Simulation summary

r²SCAN predicts that TaGaYBaN3 (space group P2_1/m) has a surface energy of the lowest termination of the easiest face of 0.44 J/m².